Computed values

SH/H-terminated Ge(100)-(2×1) (one of each per dimer, all SH on the same side of the dimer row), band of the S-H stretch of SH bonded to Ge (one mode per cell) at the reacting site before the step S-H* + HfCl4 → S-HfCl3* + HCl, 1.3 nm² cell; rev-vdW-DF2; harmonic normal-mode frequency: 2543 cm⁻¹
gold (space group Fm-3m), freestanding (111) thin film (t = 1.19 nm), 5 atomic layers, with 6.8 F atoms/nm² adsorbed in an ordered layer on the top face; PBEsol on rescaled r2SCAN geometries (remark: not checked against measurements); adsorption energy per F atom relative to ½ F2 (negative = bound, no ZPE): -1.62 eV
gaseous GaBr2, name: gallium dibromide; G0W0@ωB97X-D3(BJ)//ωB97X-D3(BJ) (remark: not checked against measurements); binding energy of occupied level 7, counted from the highest, with levels of like energy grouped: 12.5 eV; binding energy of occupied level 8, counted from the highest, with levels of like energy grouped: 14.5 eV; binding energy of occupied level 9, counted from the highest, with levels of like energy grouped: 15.1 eV; binding energy of occupied level 10, counted from the highest, with levels of like energy grouped: 23.9 eV; binding energy of occupied level 11, counted from the highest, with levels of like energy grouped: 24.2 eV; binding energy of occupied level 12, counted from the highest, with levels of like energy grouped: 27.6 eV
carbon (space group Fd-3m), hydrogen–sulfur complex (H_i–S_C), net spin 0 μB at charge +1 and 1 μB at charge 0; DFT (r2SCAN); mass-weighted lattice relaxation ΔQ between the +1 and 0 charge states: 0.93 amu^½ Å; largest atom displacement on changing charge state, +1/0: 0.12 Å
monoclinic hafnium oxide (space group P21/c), titanium–strontium complex (Ti_Hf–Sr_Hf), charge -2; DFT (r2SCAN) (remark: such values missed their lab check); initial-state O 1s core-level binding-energy shift relative to the perfect crystal (single atom 3.2 Å from the defect center, lower value of the 2 inequivalent sites at that distance): -1.06 eV; O 1s BE shift vs. defect-free bulk in the initial-state approximation (single atom 3.2 Å from the defect centre, higher-valued of 2 environments at this distance): -0.89 eV; O 1s EB(defective) − EB(pristine) in the initial-state picture for an atom 3.3 Å from the defect centre: -1.10 eV; O 1s EB(defective) − EB(pristine) in the initial-state picture for an atom 3.5 Å from the defect centre: -0.31 eV; initial-state O 1s core-level binding-energy shift relative to the perfect crystal (single atom 4.0 Å from the defect center, lower value of the 2 inequivalent sites at that distance): -0.77 eV; O 1s BE shift vs. defect-free bulk in the initial-state approximation (single atom 4.0 Å from the defect centre, higher-valued of 2 environments at this distance): -0.32 eV
clean hexagonal La2O3(0001), band of the symmetric Si-C stretch of CH3 bonded to Si (one mode per cell) at the reacting site after the step SiMe3(NMe2) → SiMe3* + NMe2*, 1.2 nm² cell; DFT (PBEsol) (remark: not checked against measurements; the product may have lower forms; rough, from few k-points); infrared band strength per cell, summed over the two in-plane axes: 0.0 km/mol
amorphous In-Ga mixed oxide with a molar In-to-Ga ratio of 1:1, O atom (bonded to 3 In at 2.13 to 2.16 Å), defect-free, quenched sample 5; r2SCAN with semicore states (remark: such values missed their lab check; a learned potential made the glass); C_Q(¹⁷O): 2.58 MHz
tungsten disilicide (space group I4/mmm), interstitial nitrogen, most stable site, N next to 2 Si and 2 W; DFT (r2SCAN); shortest N-Si interatomic distance: 1.76 Å; shortest N-W interatomic distance: 2.05 Å; shortest distance from N to any Si site of the undistorted host lattice: 1.66 Å
amorphous In-Ga mixed oxide with a molar In-to-Ga ratio of 3:1, In atom (bonded to 6 O; 2.92 Å from the defect) at interstitial H (charge -1; as H on metal; nearest metals In at 1.8 Å, Ga at 2.1 Å, In at 2.7 Å, In at 2.9 Å and In at 3.3 Å); LAK on r2SCAN geometries (remark: such values missed their lab check, which had only other elements; a learned potential made the glass; usually not the lowest form at this charge; the sign means little, as η is near 1); nuclear quadrupole interaction constant C_Q(¹¹⁵In): -166 MHz
gaseous PH2(CF3), name: (trifluoromethyl)phosphine; binary-encounter-Bethe (BEB) theory on G0W0 levels//ωB97X-D3(BJ) (remark: not checked against measurements); total electron ionization cross section at 12 eV: 0.0936 Å²; total electron ionization cross section at 15 eV: 0.555 Å²; total electron ionization cross section at 20 eV: 1.98 Å²; total electron ionization cross section at 30 eV: 4.79 Å²; total electron ionization cross section at 50 eV: 7.56 Å²; total electron ionization cross section at 70 eV: 8.54 Å²
amorphous InGaZnO4 with 6.9 OH per nm², surface Ga atom (bonded to 3 O, and to N of the adsorbate; 1.4 Å below the adsorbate-free surface's top heavy atom) beside the adsorbed product of the step O-H* + O-Hf(NEtMe)3* → (O)2Hf(NEtMe)2* + HNEtMe (earlier: Hf(NEtMe)4 binds at O-H and loses NEtMe as HNEtMe), coverage 0.86 per nm²; HSE06 ΔSCF on r2SCAN+rVV10 geometries (remark: its lab check passed, but had no case like this; one small patch, and a learned potential made the glass; the surface is metastable, as it has a lower form; its calibration, in a metal, may not carry over; the product may have lower forms); binding energy Eb of the gallium 2p3/2 level with respect to the vacuum level of the surface without adsorbates (calibrated to one measured line): 1122.86 eV
an extra Sr atom in hydrogenated amorphous silicon carbide (SiC:H) with 42% H, charge 0, mean over cells; DD-PBE0 on r2SCAN geometries (remark: not checked against measurements; the glass is a bond-switching model; a lower path may be missing); activation barrier for moving 10 Å from the ground-state site: 2.92 eV
silanol-terminated SiO2 (α-cristobalite, (101) face) with 4.9 single ≡Si–OH sites per nm², Sb atom (in C8H23OSb2Si2; bonded to 2 Si and Sb) of the adsorbed product of the step O-Sb(OEt)2* + Sb(SiMe3)3 → O-Sb(OEt)(Sb(SiMe3)2)* + SiMe3(OEt) (earlier: Sb(OEt)3 binds at O-H and loses OEt as EtOH), coverage 0.61 per nm²; HSE06 ΔSCF on r2SCAN+rVV10 geometries (remark: its lab check passed, but had no case like this; its calibration, in a metal, may not carry over; the product may have lower forms; less sure, as electrons probably drifted into a level that the hole pulls down); binding energy Eb of the antimony 3d5/2 level with respect to the vacuum level of the surface without adsorbates (calibrated to one measured line): 533.47 eV
hexagonal GaN (P63mc) with Y substituting for 2.78% of the Ga atoms (1.2×10²¹ cm⁻³), periodic array of neutral dopants, at the undoped r2SCAN lattice, no spin-orbit coupling; DFT (r2SCAN) (remark: the same calculation in HSE06 missed its lab check); calculated change in Eg with doping (host-like valence edge to host-like conduction edge): 0.088 eV
the gas-phase insertion MoCp2Cl2 + SiH2 → Mo(SiH2Cl)Cp2Cl; transition-state theory with Eckart tunneling on r2SCAN-D4//ωB97X-D3(BJ) (remark: the same calculation in ωB97M-V missed its lab check on rates; spin-contaminated; overstated, as the saddle lies below the reactants; may be far slower at low pressure); base-10 logarithm of the limiting high-pressure rate constant k∞ in cm³ molecule⁻¹ s⁻¹ at 100 °C: -9.4; base-10 logarithm of the limiting high-pressure rate constant k∞ in cm³ molecule⁻¹ s⁻¹ at 200 °C: -9.4; base-10 logarithm of the limiting high-pressure rate constant k∞ in cm³ molecule⁻¹ s⁻¹ at 300 °C: -9.7; base-10 logarithm of the limiting high-pressure rate constant k∞ in cm³ molecule⁻¹ s⁻¹ at 400 °C: -10.2
bare rutile TiO2(110), etch step *OH + *OH → *O + H2O(g) (H2O forming from OH and a neighbouring OH; once the site has reacted with 2 HCl), 1.15 nm² cell; HSE06-D3(BJ)//r2SCAN+rVV10 (remark: not checked against measurements; sensitive to the slab's thickness; the initial surface may have a lower form); energy of reaction with the products at infinite separation: 2.23 eV; energy change of the surface reaction up to the adsorbed products, without desorption: 0.57 eV